Simulation summary

crystal	symmetry	system	functional	result
AlW	P-6m2	-	DFT (LDA)	density of states within about 0.2 eV of the Fermi level 0.621 states/eV per atom; mean Fermi velocity 6.219 10⁵ m/s
GaAgSSe	-	nanosheet	DFT (LDA)	density of states within about 0.2 eV of the Fermi level 0.733 states/eV per atom
HgCdTe₂	P-4m2	+2% biaxial strain parallel to (100), zero out-of-plane strain	DFT-PBEsol	energy relative to the unstrained cell 7.190 meV/atom; mean in-plane stress, positive in tension 1.709 GPa
In2GaAlP4	Cm	-	DFT-PBE	mean electron effective mass 0.10 m_e